Computed values

ZrCoAs in F-43m (-2.4% biaxial strain in the (001) plane) was studied in DFT-PBEsol, where its lowest q = 0 optical phonon frequency ν_opt (minus sign if imaginary) equals 211.3 cm^-1, its κl,avg (300 K) equals 24.33 W/m·K, its 300 K lattice thermal conductivity (LTC) transverse to the c axis equals 25.06 W/m·K, its c-axis κ_lat at 300 K equals 22.87 W/m·K and its average lattice thermal conductivity of the isotopically pure crystal at 300 K equals 25.07 W/m·K. Within N12, InGa₅As₃Sb₃ in P3m1 is found to have a lowest q = 0 optical phonon frequency ν_opt (minus sign if imaginary) of 33.34 cm^-1. SrZn₂TeO₆ in R-3 was studied in DFT-r2SCAN, where its lowest q = 0 optical phonon frequency ν_opt (minus sign if imaginary) equals 101.6 cm^-1, its average ε∞ equals 3.306, its long-wavelength index of refraction (isotropic average) equals 1.818 and its linear birefringence (e-ray index minus o-ray index) equals -0.172. MgTiZn in P4/nmm was studied in MACE-MPA-0 (machine-learned potential) (remark: doubtful: it relaxed to a cell whose proportions differ from the given one's by over 8%), where its lowest q = 0 optical phonon frequency ν_opt (minus sign if imaginary) equals 94.09 cm^-1. BaMgC₂O₆ in R-3 was studied in DFT-HSE06, where its lowest q = 0 optical phonon frequency ν_opt (minus sign if imaginary) equals 44.79 cm^-1. Nb2SiP in P4mm was studied in PET-OMat-S (machine-learned potential), where its lowest q = 0 optical phonon frequency ν_opt (minus sign if imaginary) equals 119.8 cm^-1. monoclinic yttrium oxide in C2/m was studied in SevenNet-0+D3(BJ) (machine-learned potential), where its lowest q = 0 optical phonon frequency ν_opt (minus sign if imaginary) equals 87.69 cm^-1. AgRuGa in Pmmm was studied in DFT-r2SCAN, where its lowest q = 0 optical phonon frequency ν_opt (minus sign if imaginary) equals 51.34 cm^-1. NaCaLaBr₆ in P3 (on the lattice of NaSrLaBr6) was studied in MACE-MPA-0 (machine-learned potential), where its lowest q = 0 optical phonon frequency ν_opt (minus sign if imaginary) equals 42.42 cm^-1. Within DFT-HSE06, PdAuIn₂ in P-3m1 (+3% biaxial strain in the (0001) plane, other dimensions held) is found to have a lowest q = 0 optical phonon frequency ν_opt (minus sign if imaginary) of 71.90 cm^-1. Within SevenNet-0 (machine-learned potential), Lu₂Ru₃Pt in R-3m (on the lattice of La2Ru3Pt) is found to have a lowest q = 0 optical phonon frequency ν_opt (minus sign if imaginary) of -66.76 cm^-1. Ti3Mo3Ge2Si in P-62m was studied in DFT-PBEsol, where its lowest q = 0 optical phonon frequency ν_opt (minus sign if imaginary) equals 128.7 cm^-1, its phonon-limited basal-plane resistivity at 300 K equals 178.4 μΩ cm, its ρph(300 K) along c equals 57.20 μΩ cm, its electron-phonon interaction constant lambda equals 1.036 and its electron mean free path (EMFP) at 300 K equals 1.510 nm. HfTaV₄ in F-43m was studied in DFT-PBEsol, where its lowest q = 0 optical phonon frequency ν_opt (minus sign if imaginary) equals 140.1 cm^-1. bismuth vanadate (BiVO₄) in I4₁/a (on the lattice of YVO4) was studied in DFT-r2SCAN, where its lowest q = 0 optical phonon frequency ν_opt (minus sign if imaginary) equals 94.09 cm^-1. Within PET-MAD-S 1.6+D3(BJ) (machine-learned potential), InGaSe2 in P3m1 (at 0.5 GPa) is found to have a lowest q = 0 optical phonon frequency ν_opt (minus sign if imaginary) of 21.11 cm^-1. Within DFT-r2SCAN, ordered Mg₀.₂₅Zn₀.₇₅S₀.₅Te₀.₅ in R3m is found to have a lowest q = 0 optical phonon frequency ν_opt (minus sign if imaginary) of 31.39 cm^-1. W₂Mo in Cmmm was studied in MACE-MPA-0 (machine-learned potential), where its lowest q = 0 optical phonon frequency ν_opt (minus sign if imaginary) equals 121.1 cm^-1. Within MACE-MPA-0 (machine-learned potential), Na2TiTeO6 in R3 (-0.8% biaxial strain in the (0001) plane) is found to have a lowest q = 0 optical phonon frequency ν_opt (minus sign if imaginary) of 140.5 cm^-1. PbCd3S4 in Cm was studied in DFT-PBEsol, where its lowest q = 0 optical phonon frequency ν_opt (minus sign if imaginary) equals 32.79 cm^-1, its average ε∞ equals 7.356 and its long-wavelength index of refraction (isotropic average) equals 2.712. Within HSE12+SOC, AuNi₂Sn in P4/mmm is found to have a lowest q = 0 optical phonon frequency ν_opt (minus sign if imaginary) of 73.30 cm^-1. Pt₃Ni₂ in C2/m (on the lattice of Rh3Ni2) was studied in DFT-PBEsol, where its lowest q = 0 optical phonon frequency ν_opt (minus sign if imaginary) equals 127.4 cm^-1. Within DFT-HSE06, KSeO₂Br in P2₁/m is found to have a lowest q = 0 optical phonon frequency ν_opt (minus sign if imaginary) of 27.30 cm^-1. Within DFT-PBEsol, ordered Al₀.₅In₀.₅GaS₂Se in P1 (+1.6% uniaxial strain along [010]) is found to have a lowest q = 0 optical phonon frequency ν_opt (minus sign if imaginary) of 38.66 cm^-1. ordered LiGa₀.₅Al₀.₅Se₂ in I-42m was studied in optPBE-vdW, where its lowest q = 0 optical phonon frequency ν_opt (minus sign if imaginary) equals 81.34 cm^-1. Sr₂CuO₂Br in R-3m was studied in DFT-PBEsol, where its lowest q = 0 optical phonon frequency ν_opt (minus sign if imaginary) equals 57.02 cm^-1, its κl,avg (300 K) equals 4.623 W/m·K, its 300 K lattice thermal conductivity (LTC) transverse to the c axis equals 4.779 W/m·K, its c-axis κ_lat at 300 K equals 4.313 W/m·K and its average lattice thermal conductivity of the isotopically pure crystal at 300 K equals 4.671 W/m·K. RbKCaSnO₄ in P2/m (+1.5% biaxial strain in the (001) plane) was studied in DFT-r2SCAN, where its lowest q = 0 optical phonon frequency ν_opt (minus sign if imaginary) equals 72.32 cm^-1, its average ε∞ equals 3.427 and its long-wavelength index of refraction (isotropic average) equals 1.851. Within DFT-r2SCAN, Sr₂CaPd₃Si₆ in C2/m is found to have a lowest q = 0 optical phonon frequency ν_opt (minus sign if imaginary) of 69.19 cm^-1. Within DFT-r2SCAN, TaNbPd3 in Cmcm is found to have a lowest q = 0 optical phonon frequency ν_opt (minus sign if imaginary) of 81.46 cm^-1. Cd2ZnSe2Te in I-4m2 was studied in Stillinger-Weber (force field), where its lowest q = 0 optical phonon frequency ν_opt (minus sign if imaginary) equals 69.59 cm^-1. Within DFT-HSE06, Ti₂Nb₂Ru in R-3m is found to have a lowest q = 0 optical phonon frequency ν_opt (minus sign if imaginary) of 162.0 cm^-1. NaScW₂O₈ in I-4 was studied in DFT-PBEsol, where its lowest q = 0 optical phonon frequency ν_opt (minus sign if imaginary) equals 78.20 cm^-1, its average ε∞ equals 4.668, its long-wavelength index of refraction (isotropic average) equals 2.161 and its linear birefringence (e-ray index minus o-ray index) equals -0.007. SnSb2Te4 in R-3m was studied in rVV10, where its lowest q = 0 optical phonon frequency ν_opt (minus sign if imaginary) equals 32.96 cm^-1.